Calculated properties

At the r²SCAN level, the (010) surface of PdNiSi2 (Pmn21) (5.4 Å film) shows a surface energy of 1.82 J/m2.
According to DFT-LDA, a (110) film of ZrSiO4 (about 9 Å thick) has an electron affinity of 3.91 eV.
According to PET-MAD-S 1.6 (machine-learned potential), the (10-10) surface of C14 ZrAl2 (P63/mmc) (9.2 Å film) has a surface energy of 1.83 J/m2.
At the PBE+D3(BJ) level, ordered MoS₁.₅Se₀.₅ (C2/m, No. 12) shows a volume of 17.9 Å³/atom.
According to PBE+D3, the (100) surface of ordered AlP₀.₆As₀.₄ (Imm2, No. 44) (slab thickness = 7.9 Å) (remark: doubtful: it includes the strain energy of another functional's geometry) has a surface energy of 1.01 J/m2.
According to r²SCAN, Ba2ZrNbO6 (Fm-3m) (remark: doubtful) has a density of states within about 0.4 eV of the Fermi level of 0.216 states/eV per atom.
At the r²SCAN level, a C_N center (site 7 of 8) in YSc₅In₂N₈ (R3m, No. 160) (1 out of 24) shows a substitution energy of 3.69 eV.
At the PBE+D3 level, a sheet of gallium(II) sulfide (GaS) (R3m, No. 160) (1L) shows a cleavage energy of 0.34 J/m2.